formula, space group, case, functional, remark, result, measured
intermetallic ZnTiRh2, "Fm-3m, cubic", -, r2SCAN+SOC, doubtful, electronic DOS in a window of about ±0.2 eV centered on the Fermi energy 0.130 states/eV per atom, -
strontium calcium hafnium oxide SrCaHf2O6, "I-42m, tetragonal", -, PBE, -, effective mass of electrons 0.85 m_0, -
copper iron carbide CuFe7C2, "P4/mmm, tetragonal", ε_biax = -1% in the (001) plane, LDA, doubtful, DOS at E_F 0.579 states/eV per atom; strain-induced change in total energy 3.770 meV per atom, -
GeGa, "I-4m2, tetragonal", -, PBE, -, enthalpy of formation 0.13 eV/atom, -
NbW2MoSe8, Pmm2, -0.75% biaxial strain in the (010) plane, GFN1-xTB (tight binding), "doubtful: the average over energy may be far from the value at the Fermi level itself, and can even change the other way", electronic DOS in a window of about ±0.4 eV centered on the Fermi energy 0.308 states/eV per atom, -
SnSi2GeO8, "C2, monoclinic", -, rSCAN, doubtful: it includes the strain energy of another functional's geometry, enthalpy of formation -2.26 eV/atom, -
CuPt-type GaInP2, -, ε_biax = -1% in the (0001) plane, HSE06@PBE, -, computed band gap 1.31 eV, "unstrained Ga0.5In0.5P (CuPt-ordered, R3m): band gap = 1.85 eV (298 K, ordered alloy, smallest gap observed)"
ZnCuSi, P-62m, -, SevenNet-0 (machine-learned potential), -, Voigt–Reuss–Hill shear modulus 7.67 GPa; Hill Young's modulus E_H 22.51 GPa; elastic stiffness constant C11 131.4 GPa; elastic stiffness constant C12 113.1 GPa; elastic stiffness constant C13 97.76 GPa; elastic stiffness constant C33 138.7 GPa, -
Fe3PtPd4Ni4, Pmm2, -, PBE, -, electronic DOS in a window of about ±0.4 eV centered on the Fermi energy 0.951 states/eV per atom; spin polarization near E_F -58.37 %; highest spin moment of any atom 3.201 Bohr magnetons, -
zirconium molybdenum oxide ZrMo2O8, "P-3m1, trigonal", ε_biax = -0.75% in the (0001) plane, PBE+D3(BJ), -, total (electronic + ionic) dielectric constant 11.9, -
SnSi7C8, "Pm, monoclinic", -, LDA, -, harmonic average of the effective mass of holes over crystal directions 0.695 m_0, -
chromium titanium hafnium nitride CrTiHfN3, "I4mm, tetragonal", -, MACE-MPA-0 (machine-learned potential), -, cell volume per atom 10.2 Å^3/atom, -
lutetium aluminum oxide LuAlO3, "R3c, rhombohedral", ε_biax = +1.6% in the (0001) plane, HSE06@PBE, -, computed direct band gap 6.684 eV, -
Al3PAs2, "P3m1, trigonal", ε_biax = +1% in the (11-20) plane, PET-MAD-S 1.6 (machine-learned potential), -, cell volume per atom 22.4 Å^3/atom, -
Al2Ti5C3 MAX phase, -, -, r2SCAN, -, electronic DOS in a window of about ±0.2 eV centered on the Fermi energy 0.278 states/eV per atom, -
intermetallic Co6PtNi, "P-6m2, hexagonal", uniaxial [11-20] strain of +2%, r2SCAN, -, net spin moment 1.49 μB per atom, -